First-principles data

We ran r²SCAN+rVV10 on a La2InGe2(221) slab (No. 127) and found that its surface energy is 1.07 J/m2.

We ran r²SCAN+rVV10 on an InPa3O8(0001) slab (No. 166) (remark: may be polar) and found that its surface energy is 1.02 J/m2.

We ran r2SCAN on a Eu3(BO3)2(11-2) slab (No. 15) and found that its surface energy is 0.72 J/m2.

We ran r2SCAN on a Ba3Bi2Zn2Sc2O5(105) slab (No. 139) (remark: may be polar) and found that its surface energy is 0.72 J/m2.

When a Ge7PoO16(110) slab (No. 3) is calculated with r2SCAN, the surface energy is 0.70 J/m2.

When a ScNiAl(201) slab (No. 62) (nonmagnetic calculation) is calculated with r2SCAN, the surface energy is 1.73 J/m2.

When a NbFe10Co18Ni4Cu2Ga13(001) slab (No. 6) is calculated with r2SCAN, the surface energy is 1.37 J/m2.

When a Nb3Pt2B7(01-19) slab (No. 164) is calculated with r2SCAN, the surface energy is 1.54 J/m2.

When a GaSbTe(201) slab (No. 62) is calculated with r2SCAN (remark: may be polar), the surface energy is 0.40 J/m2.

When a TlIn3P4(100) slab (No. 121) is calculated with r²SCAN+rVV10, the surface energy is 0.79 J/m2.

We ran r2SCAN on a Zn4PoSe3(110) slab (No. 121) and found that its surface energy is 0.34 J/m2.

We ran r2SCAN on a LuMnB2(011) slab (No. 62) and found that its surface energy is 2.57 J/m2.

When a V4Mo2N7(0001) slab (No. 186) is calculated with r2SCAN, the surface energy is 1.86 J/m2.

When the (010) surface of SrCaHf2O6 (P21/m) is calculated with r²SCAN+rVV10, the surface energy is 1.51 J/m2.

We ran r2SCAN on the (01-12) surface of TaFeIr2Al2 (P-3m1) and found that its surface energy is 2.06 J/m2.

We ran r²SCAN+rVV10 on a NiSn3As4(111) slab (No. 121) (nonmagnetic calculation) and found that its surface energy is 0.72 J/m2.

When the (110) surface of PdSn2 (P4/mbm) is calculated with r2SCAN, the surface energy is 0.67 J/m2.

When a LaCu2Si2(101) slab (No. 139) is calculated with r2SCAN, the surface energy is 1.50 J/m2.

When a CsPt4Si4(100) slab (No. 87) is calculated with r2SCAN, the surface energy is 0.81 J/m2.

When a Ta8Pt2C7(01-16) slab (No. 164) is calculated with PBEsol, the surface energy is 1.82 J/m2.

We ran r2SCAN on a V4Mo3Tc(121) slab (No. 47) and found that its surface energy is 2.94 J/m2.

When the (120) surface of Cs3AsS4 (Pnma) is calculated with r²SCAN+rVV10, the surface energy is 0.31 J/m2.

When a ReOs3Ir3(010) slab (No. 57) is calculated with r2SCAN, the surface energy is 3.34 J/m2.

When the (201) surface of ZrNi4As2 (P42/mnm) (no spin) is calculated with LDA, the surface energy is 1.93 J/m2.